Calculated properties

## rhombohedral Bi2Se3, +3% biaxial strain in the (0001) plane, other dimensions held
PET-OMat-S+D3(BJ) (machine-learned potential) results
lowest optical phonon at the zone centre (negative if imaginary): 37.96 cm⁻¹

## WC-type MoP, -2% biaxial strain in the (10-10) plane
PET-OMAD-S (machine-learned potential) results
lowest optical phonon at the zone centre (negative if imaginary): 413.5 cm⁻¹

## trigonal CaSr2O3 [P-3m1, trigonal], -2.4% biaxial strain in the (0001) plane
rigid-ion Morse (force field) results
lowest optical phonon at the zone centre (negative if imaginary): 112.8 cm⁻¹

## Al2SeS [P-3m1], on the lattice of Ga2SeS
PET-OMAD-S+D3(BJ) (machine-learned potential) results
lowest optical phonon at the zone centre (negative if imaginary): -51.74 cm⁻¹

## CdF2, sheet
PBEsol+D3 results
lowest optical phonon at the zone centre (negative if imaginary): 260.8 cm⁻¹

## monoclinic Zn4MgCaAs4 [P2/m, monoclinic]
DFT-PBEsol results
lowest optical phonon at the zone centre (negative if imaginary): 59.59 cm⁻¹

## Ba4PbHf5O15 [P4/mmm]
MACE-MPA-0 (machine-learned potential) results
lowest optical phonon at the zone centre (negative if imaginary): -73.22 cm⁻¹

## ZrS2, 2D sheet, +1.5% biaxial strain in its plane
GFN1-xTB (tight binding) results
lowest optical phonon at the zone centre (negative if imaginary): 102.7 cm⁻¹